Simulation summary

* 2H-WS<sub>2</sub> (P63/mmc) doped on the W site to V/(V + W) = 12.5% (2.3×10²¹ cm⁻³), bulk layered crystal, periodic array of neutral dopants, at the undoped r2SCAN+rVV10 lattice, no spin-orbit coupling: TASK on r2SCAN+rVV10 geometries (remark: the same calculation in HSE06 missed its lab check) calculated change in the band gap (undoped host with as many holes in jellium) 0.011 eV, optical effective mass (undoped host with as many holes in jellium) 0.839 m_e, unscreened plasma energy (undoped host with as many holes in jellium) 1.94 eV
* 1.56 at.% Bi-substituted Ge (Fd-3m, impurity density 6.8×10²⁰ cm⁻³), periodic array of neutral dopants, at the undoped r2SCAN lattice, no spin-orbit coupling, conduction band edge taken at L: HSE06 on r2SCAN geometries (remark: this method missed its lab check; the band edge that is followed isn't the host's outermost in this method) calculated change in the band gap (undoped host with as many electrons in jellium) -0.028 eV
* 2H-phase MoS<sub>2</sub> (P63/mmc) with 4.17% Ta-for-Mo substitution (dopant concentration 7.7×10²⁰ cm⁻³), bulk layered crystal, periodic array of neutral dopants, at the undoped r2SCAN+rVV10 lattice, no spin-orbit coupling: LAK on r2SCAN+rVV10 geometries (remark: the same calculation in HSE06 missed its lab check) calculated change in the band gap (undoped host with as many holes in jellium) 0.005 eV, optical effective mass (undoped host with as many holes in jellium) 0.855 m_e, unscreened plasma energy (undoped host with as many holes in jellium) 1.11 eV
* bulk ZnO (P63mc) in which lanthanum occupies 6.25% of the zinc positions (impurity density 2.6×10²¹ cm⁻³), periodic array of neutral dopants, at the undoped r2SCAN lattice, no spin-orbit coupling: TASK on r2SCAN geometries (remark: the same calculation in HSE06 missed its lab check) calculated change in the band gap (undoped host with as many electrons in jellium) -0.145 eV, rise of the absorption edge (undoped host with as many electrons in jellium) 1.833 eV, optical effective mass (undoped host with as many electrons in jellium) 0.556 m_e, unscreened plasma energy (undoped host with as many electrons in jellium) 2.56 eV
* bulk ZnO (P63mc) in which hafnium occupies 6.25% of the zinc positions (impurity density 2.6×10²¹ cm⁻³), periodic array of neutral dopants, at the undoped r2SCAN lattice, no spin-orbit coupling: r2SCAN (remark: the same calculation in HSE06 missed its lab check) calculated change in the band gap (undoped host with as many electrons in jellium) -0.115 eV, rise of the absorption edge (undoped host with as many electrons in jellium) 2.667 eV, optical effective mass (undoped host with as many electrons in jellium) 0.705 m_e, unscreened plasma energy (undoped host with as many electrons in jellium) 3.22 eV
* SiGe:Bi (F-43m, N_Bi = 8.7×10²⁰ cm⁻³, 3.7% of Si sites), ordered alloy, periodic array of neutral dopants, at the undoped r2SCAN lattice, no spin-orbit coupling: r2SCAN (remark: the same calculation in HSE06 missed its lab check) calculated change in the band gap (undoped host with as many electrons in jellium) -0.010 eV, optical effective mass (undoped host with as many electrons in jellium) 0.376 m_e, unscreened plasma energy (undoped host with as many electrons in jellium) 1.78 eV
* 4H-SiC (P63mc) with P on 2.08% of the C sites (1.0×10²¹ cm⁻³), periodic array of neutral dopants, site beside 4 Si (hexagonal), at the undoped r2SCAN lattice, site symmetry 3m, no spin-orbit coupling: HSE06 on r2SCAN geometries (remark: this method missed its lab check; another form is close in energy, and other methods may prefer it) calculated change in the band gap (undoped host with as many electrons in jellium) -0.034 eV, optical effective mass (undoped host with as many electrons in jellium) 0.416 m_e, unscreened plasma energy (undoped host with as many electrons in jellium) 1.83 eV
* SnO<sub>2</sub> (P42/mnm) doped on the Sn site at an atomic ratio W/(W + Sn) = 2.08% (5.7×10²⁰ cm⁻³), periodic array of neutral dopants, at the undoped r2SCAN lattice, no spin-orbit coupling: r2SCAN (remark: the same calculation in HSE06 missed its lab check) calculated change in the band gap (undoped host with as many electrons in jellium) -0.003 eV, rise of the absorption edge (undoped host with as many electrons in jellium) 1.026 eV, optical effective mass (undoped host with as many electrons in jellium) 0.344 m_e, unscreened plasma energy (undoped host with as many electrons in jellium) 1.52 eV
* GaAs:Si (F-43m, N_Si = 6.9×10²⁰ cm⁻³, 3.12% of Ga sites), periodic array of neutral dopants, at the undoped r2SCAN lattice, no spin-orbit coupling: TASK on r2SCAN geometries (remark: the same calculation in HSE06 missed its lab check) calculated change in the band gap (undoped host with as many electrons in jellium) -0.015 eV
* 4H-SiC (P63mc) doped with 7.6×10²⁰ cm⁻³ Al (1.56% of the Si sublattice), periodic array of neutral dopants, site beside 4 C (hexagonal), at the undoped r2SCAN lattice, site symmetry 3m, no spin-orbit coupling: HSE06 on r2SCAN geometries (remark: this method missed its lab check; another form is close in energy, and other methods may prefer it) calculated change in the band gap (undoped host with as many holes in jellium) -0.021 eV, optical effective mass (undoped host with as many holes in jellium) 1.02 m_e, unscreened plasma energy (undoped host with as many holes in jellium) 1.01 eV
* GaAs:C (F-43m, N_C = 8.1×10²⁰ cm⁻³, 3.7% of As sites), periodic array of neutral dopants, at the undoped r2SCAN lattice, no spin-orbit coupling: r2SCAN (remark: the same calculation in HSE06 missed its lab check) calculated change in the band gap (undoped host with as many holes in jellium) 0.007 eV, rise of the absorption edge (undoped host with as many holes in jellium) 0.477 eV, optical effective mass (undoped host with as many holes in jellium) 0.415 m_e, unscreened plasma energy (undoped host with as many holes in jellium) 1.64 eV
* bulk ZnO (P63mc) in which silicon occupies 6.25% of the zinc positions (impurity density 2.6×10²¹ cm⁻³), periodic array of neutral dopants, at the undoped r2SCAN lattice, no spin-orbit coupling: LAK on r2SCAN geometries (remark: the same calculation in HSE06 missed its lab check) calculated change in the band gap (undoped host with as many electrons in jellium) -0.065 eV, rise of the absorption edge (undoped host with as many electrons in jellium) 2.681 eV, optical effective mass (undoped host with as many electrons in jellium) 0.695 m_e, unscreened plasma energy (undoped host with as many electrons in jellium) 3.24 eV
* bulk ZnO (P63mc) in which gallium occupies 6.25% of the zinc positions (impurity density 2.6×10²¹ cm⁻³), periodic array of neutral dopants, at the undoped r2SCAN lattice, no spin-orbit coupling: HSE06 on r2SCAN geometries (remark: this method missed its lab check) calculated change in the band gap (undoped host with as many electrons in jellium) -0.273 eV, rise of the absorption edge (undoped host with as many electrons in jellium) 1.819 eV, optical effective mass (undoped host with as many electrons in jellium) 0.531 m_e, unscreened plasma energy (undoped host with as many electrons in jellium) 2.62 eV
* SiGe:In (F-43m, N_In = 2.2×10²⁰ cm⁻³, 0.926% of Si sites), ordered alloy, periodic array of neutral dopants, at the undoped r2SCAN lattice, no spin-orbit coupling: LAK on r2SCAN geometries (remark: the same calculation in HSE06 missed its lab check) calculated change in the band gap (undoped host with as many holes in jellium) 0.004 eV, optical effective mass (undoped host with as many holes in jellium) 0.305 m_e, unscreened plasma energy (undoped host with as many holes in jellium) 0.991 eV
* Si3Ge (P-4m2) with Ga on 4.17% of the Si sites (1.5×10²¹ cm⁻³), ordered alloy, periodic array of neutral dopants, site beside 2 Si and 2 Ge, at the undoped r2SCAN lattice, site symmetry mm2, no spin-orbit coupling: TASK on r2SCAN geometries (remark: the same calculation in HSE06 missed its lab check; another form is close in energy, and other methods may prefer it) calculated change in the band gap (undoped host with as many holes in jellium) 0.034 eV, optical effective mass (undoped host with as many holes in jellium) 0.345 m_e, unscreened plasma energy (undoped host with as many holes in jellium) 2.45 eV
* SiGe:Ga (F-43m, N_Ga = 7.3×10²⁰ cm⁻³, 3.12% of Ge sites), ordered alloy, periodic array of neutral dopants, at the undoped r2SCAN lattice, no spin-orbit coupling: TASK on r2SCAN geometries (remark: the same calculation in HSE06 missed its lab check) calculated change in the band gap (undoped host with as many holes in jellium) 0.018 eV, optical effective mass (undoped host with as many holes in jellium) 0.294 m_e, unscreened plasma energy (undoped host with as many holes in jellium) 1.85 eV